First-principles data

trigonal ZnCdO₂ (space group P3m1, trigonal), -0.5% biaxial strain in the (0001) plane by DFT (PBEsol) => strain perpendicular to the (0001) plane 0.506 %
orthorhombic TiMoHfN₃ (space group Imm2, orthorhombic), +2% biaxial strain in the (001) plane by PET-MAD-S 1.6 (machine-learned potential) => volume 11 A^3/atom
trigonal TiWS₂Se₂ (space group P3m1, trigonal) by r²SCAN+D3(BJ) => theoretical density 6.342 g/cm^3, average nearest-neighbor distance 2.457 angstrom, unit-cell parameter a 3.310 angstrom, c lattice constant 12.52 angstrom, mean distance between the titanium site and the 6 closest atoms 2.474 angstrom
cubic TlCsBr₃ (space group Fm3̄m, cubic), on the lattice of CsTlCl3 by DFT (PBEsol) (remark: doubtful) => D(E) averaged from about 0.4 eV below to about 0.4 eV above EF 0.178 states/eV per atom
tetragonal AlCoAg (space group I4mm, tetragonal), +1.5% biaxial strain in the (001) plane by DFT (PBEsol) => volume 14 A^3/atom
monoclinic Zn₃Sn₂SSe₄ (space group Cm, monoclinic) by DFT-LDA => E_form -0.4 eV atom⁻¹
tetragonal BiNb (space group I4₁md, tetragonal), -1.6% biaxial strain in the (001) plane by DFT (PBE) => wavenumber of the lowest-lying optical phonon at the Brillouin zone centre (negative if imaginary) 81.11 cm-1
MoSe₂, nanosheet by DFT (PBE) => VBM depth below vacuum 5.3 eV
cubic double perovskite BiBa₂SbO₆ by DFT (PBE) => hole eff. mass (directional harmonic avg.) 0.697 m₀
trigonal ZnPbNCl (space group P3m1, trigonal), +1.5% biaxial strain in the (0001) plane by DFT-LDA => electron band mass 0.37 m₀
tetragonal Al₂LuLaO₆ (space group P4/mmm, tetragonal) by DFT (PBE) => unit-cell parameter a 3.741 angstrom, c lattice constant 7.478 angstrom, theoretical density 7.359 g/cm^3, average nearest-neighbor distance 2.010 angstrom, distance from lutetium to the closest atom in its first coordination shell 2.594 angstrom, longest center-to-vertex distance in the Lu coordination polyhedron 2.645 angstrom
CsCl-type InRh by rev-vdW-DF2 => D(E) averaged from about 0.2 eV below to about 0.2 eV above EF 0.597 states/eV per atom, average vF 3.910 10⁵ m/s
6H-SiC (space group P6₃mc, hexagonal), started as P63mc by LAK => theoretical minimum direct band gap 4.020 eV; vs experiment: SiC (3C, F-43m): smallest direct gap 6.0 eV (298 K)
orthorhombic Cd₂MgO₃ (space group Cmc2₁, orthorhombic) by MACE-MPA-0 (machine-learned potential) => volume 15 A^3/atom
rhombohedral Ga₅AsSb₄ (space group R3m, rhombohedral) by DFT (PBEsol) => E_form -0.1 eV atom⁻¹
trigonal Ga₂InSbAs₂ (space group P3m1, trigonal) by PET-OMAD-S (machine-learned potential) => E_form -0.2 eV atom⁻¹